Calculated properties

reaction TiCpCl3(g) + 10 SiHCl3(g) → TiSi2(s) + 7 SiCl4(g) + SiCl2(g) + 5/2 C2H4(g) + H2(g) + 3 HCl(g) | optB88-vdW//rev-vdW-DF2 (remark: this method missed its lab check, putting depositions too far uphill) | electronic energy of reaction: 5.10 eV | reaction free energy ΔG(T = 200 °C, p_i = 1 bar for each gas): 3.39 eV | reaction free energy ΔG(T = 300 °C, p_i = 1 bar for each gas): 3.02 eV | reaction free energy ΔG(T = 400 °C, p_i = 1 bar for each gas): 2.66 eV
disilicon dinitride oxide (Si2N2O) (Cmc21), missing oxygen atom, charge -1, spin 1/2, about C1 symmetry, nucleus: O with 2 Si at 1.63 Å, 3.64 Å from the atom with the most spin | PBEsol on HSE06 geometries | isotropic ¹⁷O hyperfine constant A_iso: -9.21 MHz | ¹⁷O axial hyperfine parameter b with A∥ = a + 2b: -3.59 MHz | quadrupolar coupling constant χ of oxygen-17: -4.54 MHz | spin-up minus spin-down electron count in the atom's Voronoi cell: 0.040 electrons